{"compound": "PbTiS3", "space_group": "Pm-3m", "method": "DFT-PBEsol", "density of states within about 0.4 eV of the Fermi energy [states/eV per atom]": 0.314}
{"compound": "FeB-type ZrGe", "method": "r2SCAN+D3(BJ)", "density of states within about 0.4 eV of the Fermi energy [states/eV per atom]": 0.290}
{"compound": "NbRu3", "space_group": "P6_3/mmc", "method": "HISS+SOC", "density of states within about 0.4 eV of the Fermi energy [states/eV per atom]": 0.842}
{"compound": "ordered Ti3Sn0.5Ge0.5N", "space_group": "C2/m", "system": "m/n superlattice, m = 2, n = 2", "method": "DFT-r2SCAN", "density of states within about 0.4 eV of the Fermi energy [states/eV per atom]": 0.581}
{"compound": "PdGa", "space_group": "Pm-3m", "method": "DFT (LDA)", "density of states within about 0.4 eV of the Fermi energy [states/eV per atom]": 0.346}
{"compound": "LuNbCo4", "space_group": "F-43m", "method": "DFT-r2SCAN", "remark": "doubtful: the cells may be in different spin or electronic states, so their differences needn't come from the stated change", "density of states within about 0.4 eV of the Fermi energy [states/eV per atom]": 1.218}
{"compound": "Y4CdPdAg2", "space_group": "P4/mmm", "system": "1 + 1 superlattice", "method": "DFT-HSE06", "density of states within about 0.4 eV of the Fermi energy [states/eV per atom]": 0.517}
{"compound": "Ca4CdSnPb", "space_group": "R-3m", "system": "m/n superlattice, m = 2, n = 2", "method": "r2SCAN+rVV10", "density of states within about 0.4 eV of the Fermi energy [states/eV per atom]": 0.230}
{"compound": "V5Cr", "space_group": "Cmmm", "method": "TPSS", "density of states within about 0.4 eV of the Fermi energy [states/eV per atom]": 1.385}
{"compound": "Hf2ZrGeN4O2", "space_group": "P4mm", "system": "m/n superlattice, m = 2, n = 2", "method": "DFT-PBEsol", "density of states within about 0.4 eV of the Fermi energy [states/eV per atom]": 0.060}
{"compound": "HfCoNiSi3", "space_group": "R3m", "method": "DFT (LDA)", "density of states within about 0.4 eV of the Fermi energy [states/eV per atom]": 0.399}
{"compound": "CuAuS2F2", "space_group": "P2/c", "system": "m/n superlattice, m = 2, n = 2", "method": "rVV10", "density of states within about 0.4 eV of the Fermi energy [states/eV per atom]": 0.396}